Calculations on Rb₂AuCl (space group R3̄m, No. 166) with mBEEF (remark: doubtful: it includes the strain energy of another functional's geometry) yield an energy of formation of -1.31 eV per atom.

Calculations on Cs₄TeSSe₄ (space group Cm, No. 8) with MACE-MPA-0 (machine-learned potential) yield an energy of formation of -0.84 eV per atom.

With revTPSS, we obtain for Bi₃InTe₆ (space group Cmc2₁, No. 36) (remark: doubtful: it includes the strain energy of another functional's geometry) an energy of formation of -0.16 eV per atom.

With LDA, we obtain for CaMgC₃ (space group Pmn2₁, No. 31) an energy of formation of 0.09 eV per atom.

Calculations on ZrPd₆Au₂ (space group C2/m, No. 12) with SevenNet-0 (machine-learned potential) yield an energy of formation of -0.41 eV per atom.

Calculations on FrZnBi (space group P-6m2) with optPBE-vdW (remark: doubtful: it includes the strain energy of another functional's geometry) yield an energy of formation of -0.30 eV per atom.

Calculations on Sc₂SbSe (space group R3̄m, No. 166) with PBEsol yield an energy of formation of -1.33 eV per atom.

Calculations on VW₃Co₄Ge₄ (space group Pm, No. 6) with SOGGA (remark: doubtful: it includes the strain energy of another functional's geometry) yield an energy of formation of -0.20 eV per atom.

With r²SCAN, we obtain for Sc₃InN₄ (space group C2/c, No. 15) an energy of formation of -1.62 eV per atom.

Calculations on MgB₂GeO₆ (space group R3̄, No. 148) with rSCAN (remark: doubtful: it includes the strain energy of another functional's geometry) yield an energy of formation of -2.54 eV per atom.

With PBEsol, we obtain for Sr2AlTe4 (space group P21/m) an energy of formation of -1.09 eV per atom.

With r²SCAN, we obtain for Be₂SnSiSbAs₃ (space group P1, No. 1) an energy of formation of -0.17 eV per atom.

Calculations on NbMo₂S₂Se₄ (space group Cm, No. 8) with r2SCAN+D3(BJ) yield an energy of formation of -0.92 eV per atom.

Calculations on HgGeSe (space group Pmn2₁, No. 31) with r²SCAN (remark: doubtful: it relaxed to a cell whose proportions differ from the given one's by over 8%) yield an energy of formation of -0.10 eV per atom.

Calculations on Ba3SrO3 (space group R3m) with r²SCAN yield an energy of formation of -2.32 eV per atom.

With r²SCAN, we obtain for CuGa₄Al (space group I4/mcm, No. 140) an energy of formation of 0.00 eV per atom.

Calculations on CuZnP2O7 (space group C2/c) with HSE06 yield an energy of formation of -2.00 eV per atom.

Calculations on Hf3NbC2Si2 (space group P3m1) with r2SCAN+rVV10 (remark: doubtful: it includes the strain energy of another functional's geometry) yield an energy of formation of -0.82 eV per atom.

Calculations on K2Na2OBr2 (space group I4/mmm) with PBEsol yield an energy of formation of -1.45 eV per atom.

With HSE06, we obtain for NaSi6 (space group Cmcm) an energy of formation of 0.06 eV per atom.

Measurements on Li2O2 (P63/mmc) find a formation enthalpy of -633 kJ/mol (298 K). With rVV10, we obtain for LiO (space group Pnma, No. 62) (remark: doubtful: it includes the strain energy of another functional's geometry) an energy of formation of -1.60 eV per atom.

Calculations on Ti3Rh2Pd (space group P4/mmm) with r²SCAN yield an energy of formation of -0.71 eV per atom.

Calculations on Sc₂Ge₂Te₅ (space group Cm, No. 8) with r²SCAN yield an energy of formation of -0.77 eV per atom.

With PET-MAD-S 1.6 (machine-learned potential), we obtain for La₆In₂Al (space group P6̄2m, No. 189) an energy of formation of -0.41 eV per atom.

With PBEsol, we obtain for NaPbIrH₆ (space group F4̄3m, No. 216) an energy of formation of -0.20 eV per atom.

With HSE06, we obtain for SnGeN2 (space group Ima2) (remark: doubtful: it includes the strain energy of another functional's geometry) an energy of formation of 0.09 eV per atom.

Calculations on Ti₅Cr₃N₈ (space group P4mm, No. 99) with vdW-DF2 (remark: doubtful: it includes the strain energy of another functional's geometry) yield an energy of formation of -1.37 eV per atom.

Calculations on Zr5Ag (space group P4/mmm) with PBEsol yield an energy of formation of -0.05 eV per atom.

With PET-OMat-S (machine-learned potential), we obtain for NbCo₃C₄ (space group Pm3̄m, No. 221) an energy of formation of 0.57 eV per atom.

With r²SCAN, we obtain for In₃S₄ (space group Cmmm, No. 65) an energy of formation of -0.71 eV per atom.

Calculations on ScSbSe (space group P4/nmm) with PET-OMat-S (machine-learned potential) yield an energy of formation of -1.08 eV per atom.

Calculations on LiScPdGe (space group F4̄3m, No. 216) with LDA (remark: doubtful: it includes the strain energy of another functional's geometry) yield an energy of formation of -0.83 eV per atom.